At the r2SCAN+rVV10 level, AgCuCdSnSe4 [I-4] shows a ΔHf of -0.40 eV/atom.